Relaxed structures from a DFT study of one Nb atom on free-standing monolayer h-BN with a 21.8° tilt boundary of pentagons and heptagons, with N-N bonds

They can include metastable forms and reference structures, such as a clean host or a free molecule. Learned potentials proposed many of the starting structures, and made any amorphous part.

A slab (B48N48Nb, net moment 1 μB), relaxed in r2SCAN+rVV10:
97
Lattice="13.253 0 0 0 19.338 0 0 0 14" pbc="T T F"
N 2.925 19.327 5.612
B 10.409 1.107 5.732
B 3.787 18.216 5.722
N 9.55 19.33 5.656
N 5.16 0.701 5.802
N 11.786 0.72 5.828
B 3.787 1.094 5.761
N 5.16 18.61 5.777
N 9.921 2.405 5.895
N 3.297 16.922 5.94
B 10.392 18.24 5.932
B 1.533 19.327 5.887
B 8.149 19.332 5.892
N 7.587 1.359 6.004
B 6.176 1.675 6.017
N 3.296 2.381 6.004
B 6.174 17.643 6.031
N 0.971 17.963 6.027
N 0.963 1.351 6.058
B 12.812 1.689 6.053
B 8.495 2.523 6.075
B 1.875 16.797 6.109
N 9.916 16.943 6.113
N 7.582 17.971 6.069
N 11.777 18.643 6.053
B 1.873 2.511 6.152
N 5.683 3.05 6.221
N 12.313 3.063 6.197
B 10.898 3.409 6.204
B 4.271 15.915 6.237
N 5.683 16.264 6.22
B 8.487 16.81 6.199
B 12.825 17.645 6.173
B 4.271 3.393 6.271
N 12.309 16.268 6.304
N 1.401 3.846 6.428
N 8.027 3.854 6.372
N 1.402 15.467 6.417
B 10.895 15.926 6.359
B 6.615 4.125 6.456
B 13.244 4.132 6.464
N 10.417 4.719 6.541
B 6.611 15.191 6.486
B 13.245 15.189 6.51
N 8.022 15.471 6.454
N 3.79 4.708 6.597
B 8.981 4.92 6.618
N 3.789 14.601 6.572
N 10.414 14.606 6.639
B 2.355 4.911 6.67
B 2.354 14.399 6.653
B 8.977 14.406 6.7
N 6.146 5.463 6.759
N 12.774 5.47 6.755
B 4.741 5.772 6.835
B 11.368 5.779 6.808
B 4.739 13.539 6.828
N 6.144 13.849 6.774
N 12.773 13.85 6.795
B 11.367 13.541 6.868
N 1.875 6.219 7.022
N 8.502 6.222 6.99
B 7.08 6.517 7.046
N 1.875 13.094 7.017
N 8.499 13.096 7.04
B 0.454 6.519 7.061
N 4.277 7.109 7.143
N 10.903 7.113 7.123
N 4.276 12.202 7.136
B 0.455 12.795 7.072
B 7.078 12.797 7.074
N 10.902 12.203 7.162
B 2.85 7.24 7.314
B 9.476 7.242 7.29
B 5.186 8.251 7.326
B 11.813 8.252 7.326
B 5.186 11.061 7.329
B 11.813 11.061 7.34
B 2.849 12.072 7.307
B 9.474 12.073 7.328
N 6.596 7.866 7.353
N 13.223 7.868 7.366
N 6.595 11.446 7.369
N 13.223 11.445 7.371
N 4.637 9.656 7.464
N 11.263 9.656 7.469
N 8.991 8.478 7.745
B 0.967 8.826 7.698
B 7.592 8.825 7.686
B 3.197 9.656 7.698
B 9.822 9.655 7.698
B 0.967 10.485 7.697
B 7.591 10.484 7.696
N 2.366 8.479 7.758
N 2.366 10.832 7.755
N 8.99 10.83 7.762
Nb 11.736 18.567 8.388

A slab (B48N48Nb, net moment 1 μB), relaxed in r2SCAN+rVV10:
97
Lattice="13.253 0 0 0 19.338 0 0 0 14" pbc="T T F"
N 2.949 0 5.612
N 9.568 -0.001 5.626
B 3.811 1.108 5.744
N 5.183 0.715 5.8
N 11.805 0.715 5.793
B 10.431 1.107 5.755
B 3.811 18.231 5.759
B 10.431 18.23 5.753
N 5.183 18.623 5.81
N 11.806 18.625 5.785
B 1.564 0.023 5.924
B 8.176 0 5.899
N 0.979 1.377 6.024
B 6.199 1.683 6.041
B 12.821 1.689 6.024
N 3.317 2.398 5.976
N 9.941 2.395 5.992
N 3.322 16.94 6.002
N 9.942 16.944 6.006
N 7.608 1.361 6.056
B 1.892 2.533 6.123
B 8.516 2.521 6.147
B 6.199 17.655 6.053
B 12.805 17.657 6.082
N 0.98 17.981 6.093
N 7.608 17.977 6.062
N 5.704 3.059 6.236
N 12.328 3.063 6.226
B 1.905 16.806 6.193
B 8.517 16.817 6.162
B 4.291 3.406 6.263
B 10.916 3.406 6.267
B 4.295 15.932 6.29
B 10.914 15.932 6.291
N 5.706 16.279 6.258
N 12.327 16.276 6.259
N 1.421 3.863 6.41
N 8.047 3.855 6.433
N 1.421 15.474 6.445
B 0.008 4.136 6.474
B 6.635 4.132 6.489
B 0.007 15.201 6.507
B 6.637 15.207 6.512
N 8.048 15.484 6.454
N 3.81 4.721 6.59
N 10.435 4.72 6.597
N 3.811 14.618 6.622
N 10.435 14.618 6.621
B 2.374 4.926 6.659
B 9 4.921 6.672
B 2.376 14.41 6.69
B 9 14.417 6.695
N 6.166 5.472 6.783
N 12.792 5.475 6.774
B 4.761 5.783 6.842
B 11.387 5.784 6.841
N 6.167 13.867 6.807
N 12.792 13.863 6.798
B 4.762 13.555 6.868
B 11.386 13.554 6.864
N 1.895 6.231 7.019
N 8.521 6.228 7.028
N 1.895 13.105 7.043
N 8.521 13.109 7.05
B 0.473 6.528 7.067
B 7.1 6.526 7.074
N 4.297 7.12 7.148
N 10.923 7.12 7.149
B 0.474 12.808 7.087
B 7.1 12.811 7.094
N 4.297 12.216 7.168
N 10.923 12.216 7.166
B 2.869 7.251 7.314
B 9.495 7.25 7.317
B 5.206 8.261 7.34
B 11.833 8.262 7.338
B 11.833 11.073 7.348
B 2.87 12.084 7.333
B 9.495 12.086 7.334
N 6.616 7.877 7.374
N 13.243 7.877 7.371
B 5.207 11.074 7.351
N 6.616 11.459 7.388
N 13.243 11.458 7.384
N 4.657 9.667 7.481
N 11.283 9.667 7.478
B 0.986 8.837 7.702
B 7.612 8.837 7.701
B 3.217 9.666 7.71
B 9.843 9.667 7.708
B 0.986 10.496 7.708
B 7.613 10.497 7.708
N 2.385 8.49 7.762
N 9.011 8.491 7.761
N 2.385 10.842 7.772
N 9.011 10.843 7.771
Nb 1.068 18.323 8.388

A slab (B48N48Nb, net moment 3 μB), relaxed in r2SCAN+rVV10:
97
Lattice="13.253 0 0 0 19.338 0 0 0 14" pbc="T T F"
N 2.922 0.011 5.612
N 9.541 0.01 5.627
B 3.784 1.119 5.748
N 5.156 0.726 5.803
N 11.779 0.727 5.794
B 10.405 1.118 5.757
B 3.784 18.242 5.756
B 10.403 18.241 5.752
N 5.156 18.634 5.808
N 11.779 18.636 5.783
B 1.537 0.034 5.923
B 8.149 0.011 5.899
N 0.952 1.388 6.028
B 6.172 1.694 6.045
B 12.794 1.699 6.028
N 3.29 2.408 5.982
N 9.914 2.405 5.997
N 3.295 16.951 5.994
N 9.915 16.954 6.003
N 7.581 1.371 6.059
B 1.865 2.543 6.129
B 6.172 17.665 6.05
B 12.778 17.668 6.08
N 0.953 17.992 6.091
N 7.581 17.987 6.06
B 8.489 2.531 6.152
N 5.677 3.069 6.242
N 12.301 3.073 6.232
B 1.879 16.816 6.188
B 8.49 16.828 6.158
B 4.265 3.416 6.27
B 10.889 3.417 6.273
B 4.268 15.942 6.283
B 10.887 15.942 6.287
N 5.679 16.29 6.252
N 12.3 16.286 6.254
N 1.394 3.873 6.417
N 8.02 3.865 6.439
N 1.394 15.484 6.439
N 8.021 15.494 6.449
B 6.608 4.142 6.495
B 13.234 4.146 6.481
B 6.609 15.217 6.506
B 13.233 15.212 6.502
N 3.783 4.731 6.597
N 10.409 4.731 6.603
N 3.784 14.628 6.615
N 10.408 14.628 6.615
B 2.348 4.936 6.665
B 8.973 4.932 6.678
B 2.349 14.42 6.683
B 8.973 14.427 6.689
N 6.139 5.482 6.789
N 12.765 5.485 6.78
B 4.734 5.793 6.848
B 11.36 5.794 6.847
N 6.14 13.877 6.801
N 12.765 13.873 6.792
B 4.735 13.565 6.862
B 11.359 13.564 6.859
N 1.868 6.242 7.025
N 8.494 6.239 7.033
N 1.868 13.115 7.038
N 8.494 13.12 7.045
B 0.447 6.538 7.071
B 7.073 6.536 7.079
B 0.447 12.819 7.083
B 7.073 12.822 7.09
N 4.27 7.131 7.153
N 10.896 7.131 7.153
N 4.27 12.227 7.164
N 10.896 12.227 7.162
B 2.842 7.262 7.319
B 9.468 7.261 7.321
B 5.18 8.272 7.343
B 11.806 8.273 7.341
B 5.18 11.085 7.349
B 11.806 11.084 7.346
B 2.843 12.094 7.33
B 9.468 12.096 7.331
N 6.589 7.888 7.378
N 13.216 7.888 7.374
N 6.59 11.47 7.385
N 13.216 11.469 7.381
N 4.63 9.678 7.481
N 11.256 9.679 7.479
B 0.959 8.848 7.703
B 7.585 8.848 7.704
B 3.19 9.678 7.711
B 9.816 9.678 7.709
B 0.959 10.507 7.707
B 7.586 10.508 7.708
N 2.358 8.502 7.764
N 8.984 8.502 7.763
N 2.358 10.854 7.771
N 8.984 10.854 7.77
Nb 1.034 18.318 8.388

A slab (B48N48Nb, net moment 3 μB), relaxed in r2SCAN+rVV10:
97
Lattice="13.253 0 0 0 19.338 0 0 0 14" pbc="T T F"
Nb 2.304 19.32 4.787
N 2.929 19.324 6.998
N 9.554 19.323 7.088
B 3.8 1.104 7.168
B 10.418 1.092 7.219
B 3.8 18.205 7.165
B 10.418 18.216 7.215
N 5.165 18.609 7.249
N 5.164 0.7 7.252
N 11.791 0.7 7.264
N 11.791 18.608 7.262
B 1.5 19.324 7.256
N 3.3 2.378 7.45
N 3.3 16.931 7.445
N 9.925 16.928 7.449
B 8.161 19.323 7.351
N 7.591 1.345 7.513
N 0.962 1.354 7.503
B 6.183 1.668 7.5
B 12.806 1.671 7.498
N 9.925 2.38 7.459
B 6.183 17.64 7.496
B 12.806 17.637 7.494
N 0.962 17.955 7.502
N 7.591 17.963 7.508
B 1.871 2.507 7.605
B 8.501 2.505 7.611
B 1.871 16.801 7.601
B 8.501 16.802 7.602
N 5.687 3.041 7.706
N 12.311 3.045 7.705
B 4.274 3.387 7.741
B 10.9 3.389 7.739
B 4.274 15.922 7.735
B 10.9 15.918 7.729
N 5.687 16.267 7.699
N 12.312 16.262 7.696
N 1.404 3.838 7.904
N 8.03 3.838 7.901
B 6.619 15.193 7.949
B 13.244 15.192 7.949
N 1.404 15.47 7.897
N 8.03 15.469 7.89
B 6.619 4.115 7.958
B 13.244 4.115 7.958
N 3.793 4.699 8.076
N 10.419 4.704 8.069
B 2.357 4.903 8.145
B 8.983 4.905 8.14
B 2.357 14.404 8.137
B 8.983 14.402 8.13
N 3.793 14.609 8.068
N 10.419 14.603 8.057
N 6.149 13.853 8.244
N 12.776 13.851 8.243
N 6.149 5.454 8.253
N 12.776 5.456 8.252
B 4.744 5.764 8.317
B 11.37 5.767 8.312
B 4.744 13.543 8.309
B 11.37 13.54 8.303
N 1.878 6.211 8.497
N 8.504 6.213 8.493
B 0.457 6.51 8.539
B 7.083 6.51 8.537
B 0.457 12.798 8.532
B 7.083 12.798 8.53
N 1.878 13.096 8.489
N 8.504 13.095 8.484
N 4.28 7.103 8.615
N 10.906 7.105 8.612
N 4.28 12.205 8.609
N 10.906 12.203 8.606
B 2.852 7.235 8.78
B 9.478 7.236 8.777
N 6.599 7.862 8.83
N 13.226 7.862 8.831
B 5.189 8.247 8.796
B 11.816 8.248 8.796
B 5.189 11.061 8.793
B 11.816 11.061 8.793
N 6.599 11.446 8.826
N 13.226 11.446 8.828
B 2.853 12.073 8.774
B 9.479 12.072 8.771
N 4.641 9.654 8.927
N 11.267 9.654 8.928
B 7.596 10.484 9.149
N 2.368 8.479 9.213
N 8.994 8.479 9.213
B 0.969 8.825 9.152
B 7.595 8.825 9.151
B 3.2 9.655 9.155
B 9.826 9.655 9.155
B 0.969 10.484 9.151
N 2.368 10.831 9.211
N 8.994 10.831 9.211

A slab (B48N48Nb, net moment 1 μB), relaxed in r2SCAN+rVV10:
97
Lattice="13.253 0 0 0 19.338 0 0 0 14" pbc="T T F"
Nb 12.04 18.046 4.828
B 10.398 18.205 6.973
N 11.804 18.615 7.023
N 2.925 19.33 7.036
N 9.54 19.331 6.97
N 5.161 0.707 7.217
N 11.781 0.705 7.221
B 3.788 1.099 7.163
B 10.402 1.085 7.2
B 3.787 18.225 7.182
N 5.159 18.616 7.232
N 9.919 16.928 7.325
B 1.532 19.331 7.296
B 8.155 19.324 7.287
N 3.295 2.388 7.401
N 3.296 16.939 7.429
B 12.818 17.623 7.368
N 7.588 17.965 7.438
N 7.586 1.341 7.501
N 0.96 1.351 7.456
B 6.177 1.668 7.475
B 12.806 1.669 7.47
N 9.919 2.358 7.516
B 8.497 16.806 7.521
B 6.178 17.647 7.454
N 0.963 17.971 7.468
B 1.87 2.512 7.559
B 8.492 2.495 7.633
B 10.892 15.925 7.649
N 12.307 16.268 7.635
B 1.872 16.81 7.573
N 5.683 3.044 7.679
N 12.308 3.033 7.718
B 4.27 3.392 7.698
B 4.271 15.928 7.702
N 5.683 16.273 7.66
B 10.895 3.372 7.777
N 8.028 15.478 7.84
N 1.399 3.841 7.864
N 8.025 3.83 7.914
B 6.613 4.113 7.946
B 13.241 4.111 7.948
B 6.616 15.202 7.907
B 13.24 15.198 7.904
N 1.398 15.478 7.856
N 3.789 4.706 8.03
N 3.789 14.614 8.028
N 10.415 14.618 8.011
N 10.415 4.69 8.094
B 2.353 4.908 8.102
B 2.352 14.412 8.096
B 8.979 14.412 8.081
B 8.978 4.896 8.154
N 6.145 5.456 8.229
N 12.771 5.451 8.243
N 6.146 13.861 8.203
N 12.771 13.86 8.203
B 4.739 5.769 8.279
B 11.366 5.76 8.314
B 4.74 13.55 8.267
B 11.365 13.552 8.261
N 1.873 13.103 8.446
N 8.501 13.105 8.439
N 1.873 6.215 8.458
N 8.5 6.209 8.486
B 0.452 6.511 8.51
B 7.078 6.511 8.517
B 0.452 12.805 8.489
B 7.079 12.806 8.485
N 4.276 7.109 8.573
N 10.902 7.103 8.596
N 4.276 12.211 8.565
N 10.902 12.213 8.561
B 2.848 7.24 8.736
B 5.185 11.068 8.747
B 11.811 11.068 8.747
B 2.848 12.08 8.729
B 9.474 12.081 8.723
B 9.474 7.237 8.757
N 6.594 7.866 8.797
N 13.221 7.866 8.794
B 5.185 8.252 8.755
B 11.811 8.25 8.763
N 6.595 11.453 8.778
N 13.221 11.453 8.782
N 4.637 9.66 8.882
N 11.263 9.66 8.884
B 0.965 8.831 9.106
B 7.591 8.832 9.109
B 3.195 9.661 9.107
B 9.821 9.661 9.108
B 0.964 10.49 9.102
B 7.591 10.491 9.098
N 2.363 8.485 9.166
N 8.989 8.486 9.173
N 2.363 10.836 9.163
N 8.99 10.837 9.157

A slab (B48N48Nb, net moment 3 μB), relaxed in r2SCAN+rVV10:
97
Lattice="13.253 0 0 0 19.338 0 0 0 14" pbc="T T F"
N 11.726 1.374 5.239
B 12.625 2.458 5.501
B 1.646 18.789 5.528
N 0.748 2.027 5.577
N 11.886 18.168 5.63
B 10.411 1.296 5.805
N 2.985 19.175 5.773
N 1.048 17.5 5.923
N 9.678 0.034 6.024
B 12.824 17.167 5.971
B 10.5 18.159 6.013
B 3.715 1.079 6.079
B 1.795 2.832 6.113
N 12.163 3.648 6.108
Nb 13.117 0.292 6.18
B 3.859 18.123 6.21
N 3.224 2.429 6.257
N 9.87 2.527 6.325
B 8.273 0.016 6.445
N 5.101 0.707 6.39
B 10.78 3.662 6.528
N 12.352 15.95 6.541
B 1.97 16.51 6.451
N 3.38 16.811 6.481
N 9.986 16.912 6.537
N 5.178 18.605 6.473
N 7.601 1.355 6.627
B 6.155 1.667 6.638
N 1.361 4.133 6.615
B 8.48 2.558 6.718
B 13.191 4.473 6.684
B 6.244 17.672 6.749
N 7.675 17.991 6.705
B 4.21 3.399 6.757
B 10.918 15.813 6.783
B 8.572 16.812 6.83
N 5.638 3.044 6.852
N 1.468 15.264 6.936
B 0.046 14.977 6.997
B 4.347 15.878 6.981
N 5.749 16.283 7.02
N 7.989 3.85 7.174
B 6.569 4.109 7.218
N 3.754 4.732 7.16
N 10.342 4.818 7.245
B 2.326 5.041 7.17
N 8.091 15.491 7.232
N 10.446 14.562 7.321
B 6.676 15.214 7.319
N 12.735 5.639 7.382
B 2.419 14.299 7.415
N 3.848 14.578 7.396
B 8.921 4.937 7.467
N 12.811 13.738 7.524
B 9.016 14.398 7.485
N 6.112 5.444 7.581
B 4.707 5.763 7.564
B 11.319 5.861 7.563
B 11.391 13.493 7.629
N 1.859 6.281 7.746
B 4.792 13.536 7.72
N 6.195 13.872 7.657
B 0.439 6.599 7.841
N 4.261 7.102 7.938
B 0.492 12.735 7.949
N 1.918 13.048 7.912
N 8.533 13.105 7.908
N 8.459 6.206 7.957
B 7.039 6.492 7.961
N 10.92 12.19 8.048
B 7.113 12.808 7.956
N 10.869 7.133 8.068
B 2.842 7.253 8.139
N 4.312 12.203 8.066
B 5.175 8.233 8.197
B 5.21 11.056 8.235
B 9.491 12.07 8.218
B 9.44 7.233 8.262
N 6.576 7.848 8.275
N 13.216 7.896 8.316
B 11.798 8.262 8.29
B 11.825 11.05 8.29
N 13.245 11.421 8.35
N 6.617 11.453 8.25
B 2.89 12.051 8.265
N 4.646 9.647 8.369
N 11.254 9.658 8.445
B 7.569 8.818 8.62
B 7.594 10.486 8.597
N 2.38 8.462 8.699
N 8.966 8.475 8.719
B 0.979 8.822 8.692
B 3.216 9.642 8.654
B 9.809 9.652 8.654
B 0.995 10.479 8.72
N 8.991 10.836 8.678
N 2.4 10.828 8.761

A slab (B48N48Nb, net moment 3 μB), relaxed in r2SCAN+rVV10:
97
Lattice="13.253 0 0 0 19.338 0 0 0 14" pbc="T T F"
Nb 13.145 0.253 4.954
N 11.653 1.401 5.47
N 0.768 2.05 5.582
B 12.638 2.373 5.893
N 11.947 18.227 5.915
B 10.396 1.276 6.138
N 9.679 0.019 6.31
B 1.788 2.811 6.295
B 10.545 18.18 6.323
B 1.5 18.893 6.277
B 3.686 1.099 6.499
N 3.224 2.456 6.478
B 12.843 17.27 6.485
N 1.029 17.558 6.534
N 2.868 19.243 6.49
B 8.268 0.003 6.74
N 5.087 0.719 6.718
N 12.207 3.446 6.696
N 9.882 2.465 6.756
B 3.787 18.182 6.795
N 7.594 1.342 6.922
B 6.151 1.669 6.913
N 1.366 4.069 6.916
N 10.006 16.945 6.872
N 5.146 18.626 6.877
B 4.217 3.421 6.96
B 10.808 3.55 7.025
N 12.353 16.047 7.045
B 1.954 16.559 6.986
N 3.355 16.858 7.026
N 7.663 17.991 6.993
B 8.477 2.527 7.066
N 5.643 3.057 7.079
B 13.211 4.369 7.118
B 8.579 16.827 7.129
B 6.225 17.685 7.09
B 10.924 15.856 7.183
N 3.766 4.752 7.351
B 2.334 5.016 7.411
N 1.46 15.294 7.405
B 4.341 15.899 7.405
N 5.746 16.296 7.378
N 7.991 3.831 7.483
B 6.574 4.111 7.461
B 0.038 15.04 7.462
N 8.096 15.5 7.526
N 10.36 4.754 7.646
B 6.68 15.223 7.633
N 12.749 5.574 7.742
N 10.448 14.584 7.669
B 8.929 4.908 7.785
N 6.12 5.454 7.79
B 4.718 5.778 7.761
B 2.417 14.314 7.821
B 9.018 14.406 7.791
N 3.848 14.586 7.777
B 11.334 5.809 7.919
N 12.808 13.77 7.92
N 1.868 6.261 7.983
B 4.796 13.538 8.049
B 11.391 13.511 7.98
N 6.199 13.876 7.962
B 0.45 6.572 8.114
N 4.268 7.109 8.144
N 8.465 6.198 8.209
B 7.048 6.494 8.186
B 7.117 12.808 8.239
N 8.536 13.106 8.195
N 10.88 7.109 8.349
N 10.923 12.191 8.347
B 0.49 12.748 8.303
N 1.918 13.049 8.276
B 2.849 7.245 8.354
B 5.181 8.235 8.423
N 4.316 12.201 8.376
B 9.448 7.221 8.516
N 6.582 7.848 8.498
B 11.806 8.247 8.548
B 5.214 11.052 8.51
N 6.622 11.449 8.518
B 9.493 12.068 8.498
N 13.224 7.881 8.555
N 4.652 9.642 8.619
B 11.829 11.046 8.575
B 2.894 12.045 8.585
N 11.261 9.646 8.702
N 13.247 11.418 8.653
B 7.599 10.478 8.849
N 2.386 8.449 8.921
B 0.986 8.809 8.925
B 7.575 8.813 8.852
B 3.222 9.629 8.904
B 9.815 9.644 8.902
N 8.995 10.826 8.936
N 8.971 8.468 8.95
B 0.999 10.465 8.991
N 2.405 10.809 9.046

A slab (B48N48Nb, net moment 1 μB), relaxed in r2SCAN+rVV10:
97
Lattice="13.253 0 0 0 19.338 0 0 0 14" pbc="T T F"
N 2.382 8.494 4.944
N 9.009 8.494 4.936
N 2.382 10.846 4.939
N 9.009 10.846 4.938
B 0.983 8.841 5.005
B 7.61 8.841 4.998
B 3.213 9.67 4.998
B 9.84 9.67 4.995
B 0.983 10.5 5.002
B 7.61 10.5 4.999
N 4.654 9.671 5.227
N 11.281 9.67 5.227
N 6.613 7.88 5.325
N 13.24 7.881 5.335
N 6.613 11.46 5.325
N 13.24 11.46 5.33
B 2.867 7.255 5.392
B 9.493 7.253 5.379
B 5.204 8.265 5.364
B 11.83 8.265 5.365
B 5.204 11.076 5.361
B 11.83 11.075 5.364
B 2.866 12.087 5.383
B 9.493 12.087 5.381
N 4.294 12.218 5.549
B 0.471 6.533 5.642
B 7.097 6.529 5.622
N 4.294 7.124 5.558
N 10.92 7.123 5.55
N 10.92 12.217 5.55
B 0.471 12.81 5.632
B 7.097 12.812 5.622
N 1.893 6.235 5.689
N 8.518 6.231 5.665
N 1.892 13.108 5.677
N 8.518 13.109 5.668
N 6.164 5.475 5.914
N 12.79 5.479 5.933
B 4.759 5.788 5.863
B 11.384 5.788 5.859
B 4.757 13.555 5.853
B 11.384 13.553 5.858
N 6.163 13.865 5.911
N 12.79 13.862 5.926
B 8.997 4.924 6.02
B 2.371 14.414 6.038
B 8.997 14.416 6.024
N 3.809 4.726 6.121
N 10.432 4.724 6.097
B 2.373 4.933 6.057
N 3.807 14.617 6.105
N 10.433 14.616 6.1
B 0.005 4.144 6.241
B 6.633 4.134 6.202
B 0.006 15.201 6.228
B 6.632 15.206 6.203
N 1.419 3.871 6.316
N 8.045 3.856 6.255
N 1.418 15.477 6.289
N 8.044 15.482 6.259
B 4.294 3.41 6.44
B 10.911 3.41 6.426
B 4.288 15.932 6.435
B 10.914 15.93 6.431
B 8.513 2.522 6.538
N 5.704 3.06 6.453
N 12.323 3.071 6.477
N 5.701 16.278 6.454
N 12.326 16.273 6.476
B 8.513 16.816 6.544
N 7.605 1.361 6.628
B 6.197 1.683 6.643
B 1.899 2.552 6.641
B 1.889 16.808 6.587
B 6.196 17.654 6.645
N 7.605 17.976 6.63
N 0.979 1.376 6.75
B 12.805 1.702 6.722
N 3.324 2.401 6.734
N 9.938 2.395 6.69
N 3.315 16.939 6.733
N 9.938 16.941 6.701
B 12.822 17.646 6.682
N 0.977 17.962 6.697
B 8.171 -0.001 6.786
N 5.181 0.713 6.877
N 11.798 0.709 6.879
B 10.424 1.105 6.922
B 10.428 18.229 6.931
N 5.181 18.623 6.88
N 11.802 18.621 6.888
B 1.54 19.316 6.934
N 9.564 -0.002 7.05
B 3.812 1.107 6.96
B 3.811 18.229 6.961
N 2.953 -0.001 7.116
Nb 0.911 1.394 9.064

A slab (B48N48Nb, net moment 3 μB), relaxed in r2SCAN+rVV10:
97
Lattice="13.253 0 0 0 19.338 0 0 0 14" pbc="T T F"
N 2.404 8.531 4.96
B 0.999 8.874 5.014
N 8.994 8.513 5.074
B 3.221 9.711 5.102
B 9.814 9.696 5.104
B 0.986 10.531 5.079
N 2.385 10.89 5.083
N 8.971 10.871 5.053
B 7.599 8.861 5.16
B 7.575 10.526 5.153
N 13.246 7.921 5.35
N 11.261 9.693 5.302
B 2.893 7.294 5.417
B 11.828 8.293 5.429
N 4.652 9.698 5.386
N 13.224 11.459 5.447
B 9.493 7.272 5.511
N 6.621 7.891 5.492
B 5.214 8.288 5.496
B 11.805 11.093 5.455
N 6.582 11.491 5.505
B 9.448 12.119 5.485
N 4.315 7.138 5.629
B 5.181 11.104 5.58
B 2.849 12.095 5.648
N 1.917 6.288 5.72
B 0.489 6.589 5.694
N 10.923 7.148 5.658
N 10.881 12.23 5.653
N 8.535 6.235 5.815
B 7.116 6.532 5.77
B 7.048 12.846 5.814
N 8.466 13.142 5.792
N 4.268 12.23 5.858
B 0.45 12.768 5.888
N 6.198 5.463 6.045
B 4.795 5.8 5.952
B 11.39 5.826 6.02
N 1.868 13.079 6.018
N 12.807 5.566 6.072
B 11.334 13.53 6.084
N 3.847 4.75 6.215
B 9.017 4.933 6.215
B 2.416 5.02 6.165
B 4.718 13.562 6.24
N 6.121 13.885 6.21
B 8.93 14.431 6.217
N 10.447 4.754 6.331
N 12.749 13.766 6.26
B 6.68 4.116 6.37
N 10.36 14.585 6.357
N 8.095 3.839 6.479
B 0.037 4.293 6.521
B 6.575 15.228 6.541
N 7.991 15.508 6.519
N 5.745 3.041 6.62
B 4.34 3.436 6.585
N 1.459 4.036 6.569
B 2.334 14.323 6.591
N 3.766 14.587 6.65
B 10.923 3.48 6.812
B 6.225 1.653 6.909
B 8.578 2.511 6.873
N 12.353 3.286 6.941
B 13.211 14.971 6.885
N 5.644 16.282 6.923
B 8.478 16.812 6.938
N 7.664 1.347 7.008
N 3.353 2.475 6.955
B 1.953 2.772 6.991
B 10.809 15.788 6.981
B 4.218 15.917 7.042
N 5.146 0.71 7.119
N 10.006 2.392 7.125
N 1.366 15.27 7.086
B 6.152 17.668 7.089
N 7.595 17.996 7.081
B 3.787 1.153 7.192
N 9.882 16.873 7.25
N 12.208 15.893 7.309
N 5.088 18.618 7.283
B 8.268 19.335 7.263
N 1.028 1.774 7.446
N 2.868 0.093 7.499
B 12.843 2.063 7.499
N 3.224 16.882 7.523
B 3.687 18.238 7.498
B 1.499 0.441 7.707
B 10.545 1.157 7.673
B 1.788 16.528 7.707
N 9.679 19.319 7.692
B 10.397 18.062 7.868
N 11.949 1.109 8.075
B 12.638 16.965 8.115
N 0.769 17.288 8.422
N 11.653 17.937 8.539
Nb 13.148 19.088 9.04

A slab (B48N48Nb, net moment 3 μB), relaxed in r2SCAN+rVV10:
97
Lattice="13.253 0 0 0 19.338 0 0 0 14" pbc="T T F"
Nb 1.042 18.294 5.612
N 2.363 8.477 6.235
N 8.989 8.477 6.236
N 2.363 10.829 6.232
N 8.989 10.829 6.233
B 0.964 8.823 6.297
B 7.591 8.824 6.296
B 3.195 9.653 6.29
B 9.821 9.653 6.292
B 0.965 10.483 6.295
B 7.591 10.483 6.295
N 4.636 9.653 6.52
N 11.262 9.654 6.522
N 6.594 7.862 6.622
N 13.221 7.863 6.625
N 6.595 11.445 6.618
N 13.221 11.443 6.621
B 2.848 7.237 6.68
B 9.474 7.236 6.677
B 5.185 8.247 6.657
B 11.811 8.248 6.658
B 5.185 11.06 6.653
B 11.811 11.059 6.656
B 2.848 12.069 6.674
B 9.474 12.071 6.673
N 4.275 7.106 6.846
N 10.901 7.106 6.845
N 4.276 12.202 6.839
N 10.901 12.202 6.841
B 0.452 6.513 6.927
B 7.078 6.511 6.919
B 0.452 12.794 6.92
B 7.079 12.797 6.914
N 1.873 6.216 6.973
N 8.499 6.214 6.965
N 1.874 13.09 6.966
N 8.499 13.094 6.959
B 4.74 13.54 7.141
B 11.364 13.539 7.145
N 6.144 5.457 7.21
N 12.771 5.46 7.218
B 4.739 5.768 7.15
B 11.365 5.769 7.151
N 12.771 13.848 7.211
N 6.145 13.851 7.202
B 2.353 4.911 7.333
B 8.978 4.906 7.32
B 2.354 14.395 7.32
B 8.978 14.402 7.315
N 3.788 4.706 7.401
N 10.414 4.705 7.395
N 3.789 14.603 7.388
N 10.414 14.603 7.389
B 6.613 4.117 7.503
B 13.239 4.121 7.517
B 6.615 15.192 7.497
B 13.238 15.186 7.502
N 1.399 3.848 7.582
N 8.025 3.84 7.559
N 1.399 15.459 7.564
N 8.026 15.469 7.554
B 4.27 3.391 7.729
B 10.894 3.391 7.725
B 4.274 15.917 7.719
B 10.892 15.917 7.717
N 12.305 16.261 7.749
B 8.495 2.506 7.847
N 5.682 3.044 7.757
N 12.306 3.048 7.767
N 5.684 16.265 7.751
B 1.884 16.791 7.814
B 8.495 16.803 7.845
N 7.586 1.346 7.941
B 1.87 2.518 7.87
B 12.783 17.643 7.922
N 0.959 17.967 7.91
N 7.587 17.962 7.942
N 0.958 1.363 7.971
B 6.177 1.669 7.955
B 12.8 1.674 7.971
N 3.296 2.383 8.017
N 9.92 2.38 8.001
N 3.3 16.926 8.006
N 9.92 16.929 8.001
B 6.177 17.641 7.951
B 1.542 0.009 8.076
B 8.154 19.324 8.102
N 5.162 0.701 8.197
N 11.784 0.702 8.205
B 10.41 1.093 8.242
B 3.79 18.217 8.244
N 5.161 18.609 8.192
N 11.784 18.611 8.218
B 3.789 1.095 8.252
B 10.409 18.216 8.25
N 2.928 19.324 8.388
N 9.546 19.324 8.374
